First-principles data

hydroxylated monoclinic HfO2(-111), with 2.3 terminal OH and 2.3 bridging OH per nm², reaction O-H* + O-Hf(C5H5)(NMe2)2* → (O)2Hf(C5H5)(NMe2)* + HNMe2 (later ligand exchange; following O-H* + HfCp(NMe2)3 → O-Hf(C5H5)(NMe2)2* + HNMe2; the grafted Hf is bonded to two O of the surface), 1.31 nm² cell by transition-state theory on r²SCAN+rVV10 (remark: this method missed its lab check on barriers; a higher saddle may lie on the way) → log10(k/s⁻¹) at 100 °C 2.9, log10(k/s⁻¹) at 200 °C 5.1, log10(k/s⁻¹) at 300 °C 6.6, log10(k/s⁻¹) at 400 °C 7.7